{"compound": "TiWSi", "space_group": "I4mm", "method": "RPA@r²SCAN", "remark": "doubtful: it includes the strain energy of another functional's geometry", "formation energy from the elements [eV atom⁻¹]": -0.27}
{"compound": "hcp gold", "system": "+1% uniaxial deformation along [11-20]", "method": "DFT-LDA", "remark": "doubtful: the k-mesh, or the interpolation on it, may be too coarse", "energy relative to the unstrained structure [meV/atom]": 0.700, "tension-positive uniaxial stress [GPa]": 1.369}
{"compound": "Au4PdYb", "space_group": "No. 216", "method": "HSE06 hybrid DFT", "remark": "doubtful", "density of states N(E) averaged over approximately EF ± 0.2 eV [states/eV per atom]": 0.188}
{"compound": "YGe3", "space_group": "No. 63", "system": "+2.4% equibiaxial strain in (010), other strain components zero", "method": "MACE-MPA-0 (machine-learned potential)", "lowest optical phonon frequency at Γ (imaginary shown as negative) [cm^-1]": -52.91}
{"compound": "Al2GaP3", "space_group": "No. 44", "system": "at a pressure of 2 GPa", "method": "DFT (PBEsol)", "calculated band-gap energy [eV]": 1.41}
{"compound": "Y3B2", "space_group": "No. 166", "method": "r²SCAN+D3(BJ)", "crystal density [g/cc]": 4.176, "average distance from each atom to its closest neighbor [angstrom]": 2.572, "lattice parameter a [angstrom]": 3.665, "unit cell dimension c [angstrom]": 29.57, "average distance from the B site to its 6 nearest neighbors [angstrom]": 2.629}
{"compound": "Pt2CuGa", "space_group": "P4/mmm", "method": "OFR2", "density of states N(E) averaged over approximately EF ± 0.2 eV [states/eV per atom]": 0.197, "⟨vF⟩ [10⁵ m/s]": 5.689}
{"compound": "Mg3RbCsSiAs4", "space_group": "No. 3", "system": "shear strain of +3% between the [010] and [100] directions", "method": "r2SCAN meta-GGA", "energy relative to the unstrained structure [meV/atom]": 2.153, "shear stress σs [GPa]": 0.822}
{"compound": "Al5As4Sb", "space_group": "No. 119", "method": "GFN1-xTB (tight binding)", "mean atomic volume [Å^3/atom]": 22.4}
{"compound": "Ti3Ta3C2N4", "space_group": "P3m1", "method": "MACE-MPA-0 (machine-learned potential)", "remark": "without LO-TO splitting", "top zone-centre optical mode [cm^-1]": 607}
{"compound": "HOF", "space_group": "No. 19", "method": "PBEsol+D3(BJ)", "mean atomic volume [Å^3/atom]": 8.9}
{"compound": "Al2Ca3Se6", "space_group": "No. 146", "method": "DFT (PBEsol)", "static dielectric constant": 9.7}
{"compound": "GaHg2CuTe2S2", "space_group": "No. 5", "method": "DFT (PBEsol)", "transverse wave speed cT in a polycrystalline solid [km/s]": 1.709, "Debye temperature from elastic constants [K]": 193.6}
{"compound": "Ru2Zr2Ca", "space_group": "No. 139", "method": "HISS", "lowest optical phonon frequency at Γ (imaginary shown as negative) [cm^-1]": 56.08}
{"compound": "InCsI2", "space_group": "No. 15", "method": "r2SCAN meta-GGA", "average distance from the I site to its 5 nearest neighbors [angstrom]": 3.653}
{"compound": "SiGeS4", "space_group": "No. 4", "method": "r2SCAN meta-GGA", "remark": "doubtful: it includes the strain energy of another functional's geometry", "formation energy from the elements [eV atom⁻¹]": -0.59}
{"compound": "SnIn2ZnN4", "space_group": "No. 82", "method": "HSE06 hybrid DFT", "mean atomic volume [Å^3/atom]": 14.4}
{"compound": "VInCaF6", "space_group": "No. 149", "system": "-0.75% uniaxial deformation along [0001]", "method": "HSE06 hybrid DFT", "mean atomic volume [Å^3/atom]": 18.3}
{"compound": "TaTiCN", "space_group": "Imm2", "method": "r²SCAN+rVV10", "calculated band-gap energy [eV]": 0.00}
{"compound": "Ca2As3PN8", "space_group": "P1", "method": "BEEF-vdW", "E_mix (ref. CaP2N4 and CaAs2N4, both Cc) [meV/atom]": 13.85}
{"compound": "Al2Ni3ZnTi2", "space_group": "No. 115", "method": "MACE-MPA-0 (machine-learned potential)", "modulus of rigidity (Hill average) [GPa]": 54.22, "isotropic Young's modulus in the Voigt–Reuss–Hill (VRH) scheme [GPa]": 144.9, "C11 [GPa]": 248.0, "C12 [GPa]": 67.67, "C13 [GPa]": 130.0, "C33 [GPa]": 179.0}
{"compound": "Cd2MgBeTe3Se", "space_group": "No. 8", "method": "DFT (PBEsol)", "average electron effective mass [m0]": 0.13}
{"compound": "Ni2CuW", "space_group": "No. 119", "method": "HSE06 hybrid DFT", "remark": "without LO-TO splitting", "top zone-centre optical mode [cm^-1]": 263}
{"compound": "LaPtSi3", "space_group": "I4mm", "method": "r²SCAN+SOC", "mean atomic volume [Å^3/atom]": 18.3}
{"compound": "GaSeCl", "space_group": "No. 11", "method": "HSE06+D3", "remark": "without LO-TO splitting", "top zone-centre optical mode [cm^-1]": 426}
{"compound": "AlSc3O", "space_group": "No. 221", "method": "WC", "mean atomic volume [Å^3/atom]": 16.3}
{"compound": "CuCaTeF", "space_group": "No. 129", "method": "PBEsol+D3(BJ)", "calculated band-gap energy [eV]": 1.80}
{"compound": "B3PAsSb", "space_group": "P3m1", "system": "-1.6% uniaxial strain along [0001]", "method": "PBEsol+D3(BJ)", "calculated band-gap energy [eV]": 0.49}
{"compound": "PdZr2Sb3", "space_group": "No. 115", "method": "DFT (PBEsol)", "mean atomic volume [Å^3/atom]": 21.8}
{"compound": "YP5", "space_group": "P21/m", "system": "+1.6% uniaxial strain along [010], other dimensions held", "method": "HSE06 hybrid DFT", "calculated band-gap energy [eV]": 0.71}
{"compound": "NbCaBa2O6", "space_group": "No. 12", "system": "-4.5% strain along [100], no Poisson relaxation", "method": "PET-MAD-S 1.6 (machine-learned potential)", "energy relative to the unstrained structure [meV/atom]": 19.81, "tension-positive uniaxial stress [GPa]": -9.621}
{"compound": "Cd3Sn2SSe4", "space_group": "No. 44", "system": "at the lattice parameters of Zn2Cd3SSe4", "method": "PET-OMat-S (machine-learned potential)", "lowest optical phonon frequency at Γ (imaginary shown as negative) [cm^-1]": 18.10}